With PBEsol, we obtain for MgLaCuZn (F4̄3m) an E_form of -0.21 eV atom⁻¹.
Calculations on CaCu₂GaGe (I4mm) with r²SCAN yield an E_form of -0.38 eV atom⁻¹.
With HSE06, we obtain for NaNO₂ (C2) (remark: doubtful: it relaxed to a cell whose proportions differ from the given one's by over 8%) an E_form of -0.84 eV atom⁻¹. In experiments on NaNO2 (Imm2), the formation enthalpy is -358.7 kJ/mol, or -0.9294 eV/atom (298 K).
Calculations on Zr₄AgAl₃ (Pmmm) with PET-OMAD-S (machine-learned potential) yield an E_form of -0.36 eV atom⁻¹.
With r²SCAN, we obtain for K3F2Br (Immm) an E_form of -2.62 eV atom⁻¹.
Calculations on rock-salt GeS with PBEsol+SOC yield an E_form of -0.29 eV atom⁻¹. Experimentally, GeS (orthorhombic, Pnma) has a formation enthalpy of -69 kJ/mol.
Calculations on Zr₅Cr (Cmmm) with LDA (remark: doubtful: it includes the strain energy of another functional's geometry) yield an E_form of 0.21 eV atom⁻¹.
Calculations on CaMgS2 (R-3m) with PET-OMAD-S (machine-learned potential) yield an E_form of -1.84 eV atom⁻¹.
With HSE06, we obtain for antiperovskite Li₃SH an E_form of -1.00 eV atom⁻¹.
With PBEsol+D3(BJ), we obtain for K₃PbSe₃ (C2/m) (remark: doubtful: it includes the strain energy of another functional's geometry) an E_form of -0.83 eV atom⁻¹.
Calculations on Ge₄S₂SeTe (R3m) with PBEsol (remark: doubtful: the cell's symmetry or starting geometry may have kept it from a lower structure) yield an E_form of -0.21 eV atom⁻¹.
Calculations on In₇As₄Sb₃ (R3m) with PET-OMat-S+D3(BJ) (machine-learned potential) yield an E_form of -0.09 eV atom⁻¹.
With PET-OMAD-S (machine-learned potential), we obtain for BeZn4Se5 (R3m) an E_form of -0.68 eV atom⁻¹.
With PBEsol, we obtain for PoAl₂S₄ (I4/m) an E_form of -0.78 eV atom⁻¹.
Calculations on NbMo₂CN₂ (Amm2) with OFR2 (remark: doubtful: it includes the strain energy of another functional's geometry) yield an E_form of -0.80 eV atom⁻¹.
With r²SCAN, we obtain for BaMg₄La (F4̄3m) an E_form of -0.09 eV atom⁻¹.